Simulation summary

RbMgCoF6 (Imma) / r2SCAN / volume 13.8 Å³/atom
cubic TiMoBe4 (F-43m) / r2SCAN / formation energy -0.25 eV/atom
rhombohedral KCu4AsTe (R3m) / r2SCAN / formation energy -0.23 eV/atom
FeGe (I-4m2) / r2SCAN / formation energy 0.34 eV/atom
WMoN2 (P63/mmc), no spin / r2SCAN / formation energy -0.45 eV/atom
monoclinic MnAsTe (P21/c) / r2SCAN / magnetic moment 1.33 μB/atom
tetragonal KMgScF6 (P4mm) / r2SCAN / volume 14.6 Å³/atom
triclinic Fe7O9F3 (P1) / r²SCAN+U / largest atomic moment 3.91 μB / magnetisation 0.29 T / lead of parallel spins over the best other order -240.4 meV per magnetic atom
monoclinic CoB2O4 (cobalt metaborate) (P21/c) / r²SCAN+U / density 3.95 g/cm³
ScCrV2O6 (R3) / r²SCAN+U / magnetic moment 0.00 μB/atom
orthorhombic KBiHf2O6 (Pmc21) / PBE / formation energy -2.63 eV/atom
orthorhombic CuFe2S3 / r2SCAN / formation energy -0.56 eV/atom
rhombohedral CuCd2ScTe4 (R-3m) / r2SCAN / density 5.15 g/cm³ / energy above competing phases 107 meV/atom / cohesive energy 3.03 eV/atom
orthorhombic LiB3C (Pnma) / HSE06 / calculated least direct gap 2.26 eV
tetragonal CaThPt2Sb2 (P-4m2) / optB86b-vdW / density 9.90 g/cm³ / energy above competing phases 54 meV/atom
orthorhombic K2AuBi (Cmcm) / r2SCAN / density 5.66 g/cm³ / energy above competing phases -29 meV/atom / cohesive energy 2.38 eV/atom